{"formula": "GaAlSb2", "sg": "R3m", "case": "(11-20) surface, 8.8 Å film", "xc": "RPBE", "conduction band minimum below the vacuum level [eV]": 3.86}
{"formula": "silicon dioxide", "case": "(110) slab, with a thickness of about 11 Å", "xc": "DFT (r2SCAN)", "conduction band minimum below the vacuum level [eV]": 4.20}
{"formula": "6H-zinc(II) sulfide(10-10)", "sg": "#186", "case": "11.1 Å slab", "xc": "DFT-PBE", "conduction band minimum below the vacuum level [eV]": 4.20, "lab value": "ZnS (phase not stated): electron affinity 3.8 eV"}
{"formula": "ordered Sn0.25Si0.25Ge0.5(11-20)", "sg": "#160", "case": "8.2 Å film with H-terminated surfaces", "xc": "optB88-vdW", "conduction band minimum below the vacuum level [eV]": 3.33}
{"formula": "indium(III) phosphide(110)", "case": "12.6 Å slab", "xc": "DFT (r2SCAN)", "conduction band minimum below the vacuum level [eV]": 3.98, "lab value": "electron affinity 4.38 eV (single crystal, (110) face, photoelectric threshold minus gap)"}
{"formula": "platinum(IV) sulfide", "sg": "#164", "case": "two-dimensional structure, 4-layer-thick film", "xc": "DFT (LDA)", "conduction band minimum below the vacuum level [eV]": 5.16}
{"formula": "4H-tin(IV) sulfide", "sg": "#186", "case": "two-dimensional structure, 1-layer-thick film", "xc": "HSE06@PBE", "conduction band minimum below the vacuum level [eV]": 4.94, "lab value": "SnS2 (P-3m1): electron affinity 4.16 eV (single crystal, 300 K, slight surface contamination, possible band bending, XPS and IPES)"}
{"formula": "ordered InSe0.5S0.5", "sg": "#8", "case": "two-dimensional structure, 2-layer-thick film", "xc": "PBE+D3", "remark": "doubtful", "conduction band minimum below the vacuum level [eV]": 4.40}
{"formula": "aluminum nitride(10-10)", "case": "8.1 Å slab", "xc": "DFT-PBEsol", "conduction band minimum below the vacuum level [eV]": 3.17, "lab value": "AlN (wurtzite, P63mc): electron affinity 1.9 eV (298 K)"}
{"formula": "PdSeS", "sg": "Pca21", "case": "(100) surface, 11.7 Å film", "xc": "DFT-PBE", "conduction band minimum below the vacuum level [eV]": 4.56}
{"formula": "InScO3(11-20)", "sg": "#161", "case": "8.2 Å slab", "xc": "DFT (LDA)", "conduction band minimum below the vacuum level [eV]": 4.93}
{"formula": "YCN(010)", "sg": "#12", "case": "7.4 Å slab", "xc": "hybrid DFT (HSE06)", "conduction band minimum below the vacuum level [eV]": 2.24}
{"formula": "ordered In0.5Ga0.5Se", "sg": "#160", "case": "two-dimensional structure, 1-layer-thick film", "xc": "revPBE+D3(BJ)", "remark": "doubtful", "conduction band minimum below the vacuum level [eV]": 4.02}
{"formula": "InAl2AsSb2(11-20)", "sg": "#156", "case": "4.4 Å slab", "xc": "hybrid DFT (HSE06)", "conduction band minimum below the vacuum level [eV]": 3.48}
{"formula": "lutetium(III) oxide(0001)", "sg": "#164", "case": "16.9 Å slab", "xc": "DFT (r2SCAN)", "conduction band minimum below the vacuum level [eV]": 2.16, "lab value": "Lu2O3 (Ia-3): electron affinity 2 eV"}
{"formula": "ordered Ga0.4Al0.6Sb(010)", "sg": "#8", "case": "8.8 Å slab", "xc": "DFT-PBE", "conduction band minimum below the vacuum level [eV]": 3.98}
{"formula": "Cd3SeTe2(100)", "sg": "#44", "case": "9.0 Å slab", "xc": "HSE06@PBE", "conduction band minimum below the vacuum level [eV]": 3.69}
{"formula": "HfO2", "sg": "P42/nmc", "case": "(100) surface, 8.9 Å film", "xc": "DFT (LDA)", "conduction band minimum below the vacuum level [eV]": 2.13, "lab value": "HfO2 (phase not stated): electron affinity 2.7 eV"}
{"formula": "Al2NP(11-20)", "sg": "#156", "case": "8.6 Å slab", "xc": "hybrid DFT (HSE06)", "conduction band minimum below the vacuum level [eV]": 3.55}
{"formula": "yttrium niobate(001)", "sg": "#13", "case": "8.0 Å slab", "xc": "DFT-PBE", "conduction band minimum below the vacuum level [eV]": 3.61}
{"formula": "YScN2(110)", "sg": "#123", "case": "11.8 Å slab", "xc": "WC", "conduction band minimum below the vacuum level [eV]": 2.95}
{"formula": "hafnium diselenide", "sg": "#194", "case": "two-dimensional structure, 1-layer-thick film", "xc": "DFT (LDA)", "conduction band minimum below the vacuum level [eV]": 5.74}
{"formula": "ordered ZnS0.5Se0.5(11-20)", "sg": "#156", "case": "7.8 Å slab", "xc": "DFT-PBEsol", "conduction band minimum below the vacuum level [eV]": 3.59}
{"formula": "Bi4Sb2STe8", "sg": "#12", "case": "two-dimensional structure, 2-layer-thick film", "xc": "DFT (r2SCAN)", "conduction band minimum below the vacuum level [eV]": 4.45}